{"compound": "La atom inserted into amorphous Hf41Si11N48", "system": "starting positions at the largest voids, after relaxation, mean over sites", "method": "DFT (r2SCAN)", "remark": "not checked against measurements; a learned potential made the glass", "insertion energy relative to bulk La [eV]": -0.26}
{"compound": "amorphous Y2Si2O7", "system": "reaction Si-O + HF → Si-F + H-O of one molecule with one Si-O bond, at one 1.57 Å bond picked for a low transition state, with the attacked Si bonded to 4 O, and the leaving O to 1 Si and 2 Y at angles of 125° and 140° to the bond", "method": "PBE0-D3(BJ) on r2SCAN+rVV10 geometries", "remark": "not checked against measurements; a learned potential made the glass; other bonds change too; the search is unsure in glasses with a metal", "energy of the molecular precursor state relative to the gas-phase molecule plus the empty glass [eV]": -0.13}